DFT results

Within r2SCAN, Mn5Co24 in I-43m is found to have a volumetric mass density of 8.52 g/cc, a signed distance to the hull of all other phases (positive above) of 17 meV atom⁻¹, a cohesion energy of 4.53 eV atom⁻¹ and a total DOS at the Fermi energy of 0.78 per eV per atom.

GeSbTe3 in R3m was studied in r2SCAN+rVV10, where its volumetric mass density equals 6.36 g/cc, its signed distance to the hull of all other phases (positive above) equals 45 meV atom⁻¹, its cohesion energy equals 2.92 eV atom⁻¹ and its total DOS at the Fermi energy equals 0.52 per eV per atom.

HfZr5C4 in C2/m was studied in r2SCAN, where its volumetric mass density equals 7.30 g/cc, its signed distance to the hull of all other phases (positive above) equals 63 meV atom⁻¹, its cohesion energy equals 7.36 eV atom⁻¹ and its total DOS at the Fermi energy equals 0.41 per eV per atom.

In the lab, GaP (F-43m) shows a density of 4.13 g/cm³ (theoretical density). wurtzite GaP in P63mc was studied in PBEsol, where its volumetric mass density equals 4.16 g/cc and its signed distance to the hull of all other phases (positive above) equals 8 meV atom⁻¹.

Within r2SCAN+rVV10, A15 Mo3Pt is found to have a volumetric mass density of 13.05 g/cc, a signed distance to the hull of all other phases (positive above) of 72 meV atom⁻¹, a cohesion energy of 6.14 eV atom⁻¹ and a total DOS at the Fermi energy of 0.92 per eV per atom.

CuPS in Pnma was studied in r2SCAN, where its volumetric mass density equals 4.05 g/cc, its signed distance to the hull of all other phases (positive above) equals 3 meV atom⁻¹, its cohesion energy equals 3.71 eV atom⁻¹ and its total DOS at the Fermi energy equals 0.04 per eV per atom.

Experimentally, CuGaS2 (I-42d) has a density of 4.29 g/cm³ (chalcopyrite). Within r2SCAN, chalcopyrite copper gallium sulfide in I-42d is found to have a volumetric mass density of 4.41 g/cc, a signed distance to the hull of all other phases (positive above) of -69 meV atom⁻¹ and a cohesion energy of 3.86 eV atom⁻¹.

Within r2SCAN+U, AgV(SO4)2 in C2/m is found to have a volumetric mass density of 3.78 g/cc and a signed distance to the hull of all other phases (positive above) of -1 meV atom⁻¹.

YCu2Sb2 in Cmcm was studied in r2SCAN, where its volumetric mass density equals 7.41 g/cc, its signed distance to the hull of all other phases (positive above) equals 35 meV atom⁻¹, its cohesion energy equals 3.92 eV atom⁻¹ and its total DOS at the Fermi energy equals 0.23 per eV per atom.

Lu16Zr15TiO56 in Cm was studied in r2SCAN, where its volumetric mass density equals 6.16 g/cc, its signed distance to the hull of all other phases (positive above) equals 127 meV atom⁻¹ and its cohesion energy equals 7.29 eV atom⁻¹.

Within r2SCAN+rVV10, Nd2CoSb4 in P-4m2 is found to have a volumetric mass density of 7.51 g/cc, a signed distance to the hull of all other phases (positive above) of 70 meV atom⁻¹ and a total DOS at the Fermi energy of 0.41 per eV per atom.

NbW in Cmmm was studied in r2SCAN+rVV10, where its volumetric mass density equals 13.83 g/cc, its signed distance to the hull of all other phases (positive above) equals 18 meV atom⁻¹, its cohesion energy equals 7.62 eV atom⁻¹ and its total DOS at the Fermi energy equals 0.59 per eV per atom.

Within r2SCAN+rVV10, RbCuPdS5 in P2_1/m is found to have a volumetric mass density of 4.00 g/cc, a signed distance to the hull of all other phases (positive above) of -25 meV atom⁻¹ and a cohesion energy of 3.65 eV atom⁻¹.

Within r2SCAN, DyMg3 in Fm-3m is found to have a volumetric mass density of 4.04 g/cc, a signed distance to the hull of all other phases (positive above) of -19 meV atom⁻¹ and a total DOS at the Fermi energy of 0.46 per eV per atom.

Cs3Hg4 in Immm was studied in r2SCAN+rVV10, where its volumetric mass density equals 6.54 g/cc, its signed distance to the hull of all other phases (positive above) equals 14 meV atom⁻¹, its cohesion energy equals 1.00 eV atom⁻¹ and its total DOS at the Fermi energy equals 0.72 per eV per atom.

As measured, InN (P63mc) has a density of 6.88 g/cm³ (hexagonal, 298 K) and a cohesive energy of 3.99 eV per atom (wurtzite). indium nitride (InN) was studied in r2SCAN+rVV10, where its volumetric mass density equals 6.92 g/cc, its signed distance to the hull of all other phases (positive above) equals -128 meV atom⁻¹ and its cohesion energy equals 3.87 eV atom⁻¹.

Pt4Si in P4/nmm was studied in r2SCAN, where its volumetric mass density equals 17.45 g/cc, its signed distance to the hull of all other phases (positive above) equals 4 meV atom⁻¹, its cohesion energy equals 5.96 eV atom⁻¹ and its total DOS at the Fermi energy equals 0.45 per eV per atom.

Within r2SCAN, HgInGaS4 in I-4 is found to have a volumetric mass density of 4.90 g/cc, a signed distance to the hull of all other phases (positive above) of 18 meV atom⁻¹ and a cohesion energy of 3.15 eV atom⁻¹.

Within r2SCAN+rVV10, Er3CuSnS7 in P63 is found to have a volumetric mass density of 6.12 g/cc and a signed distance to the hull of all other phases (positive above) of 16 meV atom⁻¹.

Hf3S in Cmcm was studied in r2SCAN, where its volumetric mass density equals 12.57 g/cc, its signed distance to the hull of all other phases (positive above) equals 94 meV atom⁻¹, its cohesion energy equals 6.34 eV atom⁻¹ and its total DOS at the Fermi energy equals 0.56 per eV per atom.

YScZn in P4/nmm was studied in r2SCAN, where its volumetric mass density equals 4.70 g/cc, its signed distance to the hull of all other phases (positive above) equals 37 meV atom⁻¹, its cohesion energy equals 3.45 eV atom⁻¹ and its total DOS at the Fermi energy equals 0.76 per eV per atom.

Within r2SCAN, Mg2CdZn2S5 in P1 is found to have a volumetric mass density of 3.44 g/cc, a signed distance to the hull of all other phases (positive above) of 17 meV atom⁻¹ and a cohesion energy of 3.42 eV atom⁻¹.

Within r2SCAN, Mg13In3 in P-6m2 is found to have a volumetric mass density of 3.07 g/cc, a signed distance to the hull of all other phases (positive above) of 3 meV atom⁻¹, a cohesion energy of 1.92 eV atom⁻¹ and a total DOS at the Fermi energy of 0.39 per eV per atom.

ZnPbSbAs in Cc was studied in r2SCAN+rVV10, where its volumetric mass density equals 6.67 g/cc, its signed distance to the hull of all other phases (positive above) equals 97 meV atom⁻¹, its cohesion energy equals 2.69 eV atom⁻¹ and its total DOS at the Fermi energy equals 0.05 per eV per atom.